Calculated properties

Zn7S5Te2 (space group Cm), I substituting for Te (site 2 of 2), 25% I by HSE06 hybrid DFT -> calculated max. energy gap near EF 1.920 eV, calculated occupied-unoccupied gap 0.000 eV
W2NbZrN4 (space group #187), W_Nb⁰ center, vs. pure elements, 32 atoms/cell by HSE06 hybrid DFT (remark: doubtful: it includes the strain energy of another functional's geometry) -> defect formation enthalpy ΔHf 2.89 eV
SnAl4GeTe2 (space group #82) by r2SCAN meta-GGA -> formation energy from the elements -0.21 eV per atom
niobium monosulfide (NbS) (space group #187), Fe_Nb center, 12.5% Fe substitution by r2SCAN meta-GGA (remark: doubtful) -> DOS near EF (about ±0.4 eV) 0.570 states/eV per atom, near-EF spin polarization -9.69 %, total spin magnetic moment of the cell 3.565 μB, maximum local spin moment 3.153 μB